amorphous InGaZnO₄ quenched at 3 K/ps, O atom (bonded to 1 Ga and 3 Zn; 3.16 Å from the defect) at interstitial H (charge -1; as a hydroxyl; nearest metals Zn at 2.5 Å, Ga at 2.7 Å, Ga at 2.8 Å, Zn at 2.8 Å and In at 2.9 Å) | DFT (r2SCAN) (remark: not checked against measurements; a learned potential made the glass; metals trap two of the electrons, and in HSE06 such forms are almost never as stable as charge +1; without the cell's charged background, about 0.2 eV higher per unit of positive charge; with the core hole its sign may differ) | ΔE_B(O 1s, initial state) with respect to the pristine-film O average: -0.12 eV | O 1s BE shift (initial state only, same atom, defective minus pristine): -0.14 eV